Calculated properties

Zr2SiO3 [P-6m2]
functional: GGA-PBEsol
volume: 12.9 A^3/atom